DFT results

AlFeMn in I4mm by PBEsol => computed band gap Eg 0.00 eV
BiAgBaS₃ in P2₁/m, (100) surface, 8.2 Å film by HSE06 => computed band gap Eg 0.89 eV
inverse perovskite Sr₃GeO in Pnma, (100) surface, 7.1 Å film by PBEsol (remark: doubtful: the gap is so narrow that the bands may be crossed or inverted) => computed band gap Eg 0.07 eV
strontium tellurate (SrTeO₄) in C2/c, (001) surface, 6.2 Å film by LDA => computed band gap Eg 1.14 eV
Ag₆Sr₂Ba in P6/mmm by HSE06 => computed band gap Eg 0.00 eV
Mg2Ir3Sb in P-3m1, (10-10) surface, 3.8 Å film by HSE06 => computed band gap Eg 0.00 eV
Cd₂Mg₂S₂TeSe in Pm by QSGW => computed band gap Eg 3.02 eV
Zn₂AuZr in F4̄3m by HSE06 => computed band gap Eg 0.00 eV
OsKOBr₄ in C2/m by HSE06+D3(BJ) => computed band gap Eg 0.00 eV
SrSbO₃ in R3 by r²SCAN => computed band gap Eg 2.71 eV
GaCu₂AuTe₄ in Amm2 by HISS => computed band gap Eg 0.00 eV
Ga₄InP₄As in Cm, (010) surface, 5.9 Å film by HISS+SOC => computed band gap Eg 1.28 eV
V₂CS₂ in P3̄m1, atomically thin sheet, 2 layers by HSE06+D3(BJ) => computed band gap Eg 0.00 eV
AlAuTa₂ in P4mm, (110) surface, 8.0 Å film by HSEsol => computed band gap Eg 0.00 eV
Ti6C2O in P42/mnm, (001) surface, 13.7 Å film by PBEsol => computed band gap Eg 0.00 eV
Zn₃CdS₃Se in Cm by LDA => computed band gap Eg 1.25 eV
In₃Ir₂ in P3̄m1, (0001) surface, 5.5 Å film by LDA => computed band gap Eg 0.00 eV
Al₃RhRu₂ in P3̄m1, (101̄0) surface, 14.6 Å film by PBEsol => computed band gap Eg 0.00 eV
AlGa₄AsP₄ in Imm2 by HSE06 => computed band gap Eg 2.16 eV
Hf2NiC in Cmcm, (001) surface, 6.7 Å film by BLYP => computed band gap Eg 0.00 eV
In₄Cu₂Sr₃ in C2/m, (110) surface, 8.6 Å film by r²SCAN => computed band gap Eg 0.00 eV
AuNi₂PtSc₄ in R3̄m, (101̄0) surface, 6.6 Å film by PBEsol => computed band gap Eg 0.00 eV
ZrCaN₂ in Imma by PBEsol => computed band gap Eg 0.00 eV
ScZr3In3 in P63/m, (0001) surface, 7.3 Å film by HSE06 => computed band gap Eg 0.00 eV